Computed values

formula & symmetry & functional & L* & a* coordinate in CIELAB color space & CIELAB b* & chroma C* \\
\hline
Pd$_4$AuBi & C2/m, monoclinic & r2SCAN meta-GGA & 82 & 1 & 6 & 6 \\